Simulation summary

r2SCAN+rVV10 predicts that the reaction SiH3* → SiH3(g) (desorption of a radical) at a surface C atom on otherwise H-terminated diamond (111) surface (with an H-terminated C neighbour, 0.88 nm² supercell) has a C–Si bond distance prior to dissociation of 1.96 angstrom.